At the r2SCAN+rVV10 level, HfZnN2 in P6_3mc, no. 186 shows a mean atomic volume of 12.0 Å³/atom.